Computed values

crystal, symmetry, system, theory, result
NbCoSc2O6, C2/m, -, DFT (PBE), ΔHf -2.57 eV per atom
TaMnRhAl, F-43m, -, DFT (PBE), cell volume per atom 14.1 Å³/atom
Ti3WSi2Ge2, Pm, -3.6% biaxial strain in the (001) plane, DFT (r2SCAN), strain energy per atom 31.29 meV per atom; mean in-plane stress (negative in compression) -9.599 GPa
MoW3S6Te2, Pm, -, PBE+D3(BJ), bulk modulus 58 GPa